DFT results

r²SCAN with HSE06 band edges gives Cr3Mo on amorphous HfO2 (remark: a learned potential made the glass; doubtful) a hole barrier height of 3.957 eV.